r2SCAN+rVV10 on rescaled r2SCAN geometries predicts that the B_i defect in titanium mononitride (Fm-3m, cubic) (most stable site, B taken from α-rhombohedral B) (remark: not checked against measurements) has a heat of solution without zero-point correction of 5.41 eV.

DD-PBE0 predicts that self-trapped holes (a peroxide at charge +2) in amorphous In-Zn oxide (In:Zn = 5:1) (on atoms within a few Å of an O site at the top of the valence band, originally bonded to Zn at 1.90 Å, In at 2.09 Å, In at 2.22 Å) (remark: a learned potential made the glass; not checked against measurements, and a related check on crystals missed; a single hole may be bound too weakly; one site in one model) has an effective correlation energy U of -0.92 eV.